We ran DFT (PBE) on ferroelectric LiNbO3 in R3c (started as Cc) and found that its energy relative to the R-3c structure is -30.11 meV/atom.